Q: What does HSE06-D3(BJ)//r²SCAN+rVV10 give for the etch step (*O)3SiF + H2O(g) + H2O(g) → (*O)2SiF(OH) + *OH + H2O(g) (H2O breaking the Si-O back bond, with a second H2O as the proton's relay) on a-SiO$_2$ surface with OH coverage of 4.1 nm⁻² (1.45 nm² slab cell, reaction at the Si with starting bonds of 1.58 Å to F and 1.60, 1.61 and 1.63 Å to O, of which the 1.61 Å one is cleaved) (remark: one patch of a glass that a learned potential made; one site of one small amorphous model; other bonds change too; the reference surface relaxed to a lower form; the surface is metastable, as it has a lower form)?
A: The computed band gap E$_g$ of the thin slab after reaction (surface states included, any gas-phase product removed) is 7.48 eV, the vacuum-referenced energy of the slab's highest occupied state after reaction and desorption of any volatile product is -9.02 eV and the bottom of the slab's unoccupied states relative to vacuum at the end of the step, with any evolved gas removed is -1.54 eV.

Q: What does HSE06-D3(BJ)//r²SCAN+rVV10 give for the etch step (*Ge)(*GeH)(*Si)Si(OH) + HF(g) + H2O(g) → (*Ge)(*GeH)(*Si)SiF + H2O(g) + H2O(g) (HF replacing OH, with H2O as the proton's relay) on (OH + H)/Si$_{0.5}$Ge$_{0.5}$(100) (one Si–OH and one Ge–H per dimer, alternate sides of the row) (target Si bound before the step to O at 1.66 Å, another Si at 2.36 Å and two Ge neighbours at 2.40 and 2.47 Å, 1.66 Å bond severed, in-plane cell area 1.22 nm²) (remark: its k-points omit Γ, so the gap may be too wide; one random arrangement of the alloy)?
A: The computed electronic gap of the starting thin slab model, counting surface states is 1.89 eV, the vacuum-referenced highest occupied eigenvalue of the slab prior to the step is -4.99 eV, the slab conduction band minimum (CBM) including surface states, relative to vacuum, before reaction is -3.10 eV, the computed band gap E$_g$ of the thin slab after reaction (surface states included, any gas-phase product removed) is 1.89 eV, the vacuum-referenced energy of the slab's highest occupied state after reaction and desorption of any volatile product is -5.16 eV and the bottom of the slab's unoccupied states relative to vacuum at the end of the step, with any evolved gas removed is -3.28 eV.

Task: estimate the HSE06-D3(BJ)//r²SCAN+rVV10 result for the reaction Si-H* + AlMe2(OiPr) → Si-AlMe(OiPr)* + CH4 (ligand exchange on a hydrogen-ended surface) on (111) face of silicon with one hydrogen atom chemisorbed on every outermost atom (periodic cell with a 1.15 nm² cross section) (remark: its k-points omit Γ, so the gap may be too wide).
Answer: computed E$_{gap}$ (thin slab, incl. surface states, before reaction) 1.85 eV, position of the slab's highest filled level on the vacuum scale prior to the reaction step -5.27 eV, lowest unoccupied orbital energy of the unreacted slab on the vacuum scale -3.42 eV, computed band gap of the thin slab at the transition state (surface states included) 1.85 eV, computed band gap of the thin slab after the reaction step (surface states included, any gas-phase product removed) 1.85 eV and vacuum-referenced highest occupied level of the reacted slab once any volatile product has desorbed -4.83 eV

Q: What does r²SCAN+rVV10 give for the etch step (*N)2SiF2 + HCl(g) → (*N)SiClF2 + *NH (HCl breaking the Si-N back bond; once the site has reacted with 1 HF; the site also has a dative bond to *NH2) on β-Si3N4(0001) with 6.0 OH and 6.0 NH per nm² (1.50 nm² cell) (remark: one edge is a state of the slab's back; the surface is metastable, as it has a lower form)?
A: The computed electronic gap of the starting thin slab model, counting surface states is 4.62 eV.

Task: estimate the HSE06-D3(BJ)//r²SCAN+rVV10 result for the etch step (*C)3Si(OH) + H2O(g) → (*C)2Si(OH)2 + *CH (H2O breaking the Si-C back bond) on (0001) face of 4H-SiC with every outermost silicon atom terminated by a single OH (periodic slab with a lateral area of 0.98 nm²) (remark: on the hexagonally stacked one of this polytype's two terraces; the saddle covers only a later part of the step).
Answer: computed thin-slab band gap including surface states at the transition state 3.17 eV

Q: What does HSE06-D3(BJ)//r²SCAN+rVV10 give for the reaction O-H* + Hf(NEtMe)4 → O-Hf(NEtMe)3* + HNEtMe (first ligand exchange) on hydroxylated monoclinic ZrO2(001), with 7.5 bridging OH per nm² (periodic cell with a 1.07 nm² cross section) (remark: crowded by its periodic images)?
A: The computed band gap of the thin slab at the transition state (surface states included) is 3.58 eV.

Task: estimate the HSE06-D3(BJ)//r²SCAN+rVV10 result for the etch step *Al + *OH + HF(g) + NH3(g) → *Al-F + H2O(g) + NH3(g) (HF turning OH into H2O, with NH3 as the proton's relay) on AlN(0001) with a mixed 3:1 OH:H$_2$O termination covering all outermost Al atoms (periodic slab with a lateral area of 1.00 nm²) (remark: one edge is a state of the slab's back; other bonds change too; the polar slab has an unscreened field; the saddle covers only a later part of the step; the surface is metastable, as it has a lower form).
Answer: computed thin-slab band gap including surface states at the transition state 3.98 eV

Task: estimate the HSE06-D3(BJ)//r²SCAN+rVV10 result for the etch step (*Ge)2GeF2 + HCl(g) → (*Ge)GeClF2 + *GeH (HCl breaking the Ge-Ge back bond; once the site has reacted with 1 HF) on Ge(100)-(2×1), with one H on each dimer atom (1.28 nm² cell) (remark: its k-points omit Γ, so the gap may be too wide).
Answer: computed electronic gap of the starting thin slab model, counting surface states 1.84 eV, vacuum-referenced highest occupied eigenvalue of the slab prior to the step -5.46 eV, slab conduction band minimum (CBM) including surface states, relative to vacuum, before reaction -3.62 eV, computed thin-slab band gap including surface states at the transition state 1.44 eV and computed band gap of the thin slab with adsorbed products, including surface states 1.85 eV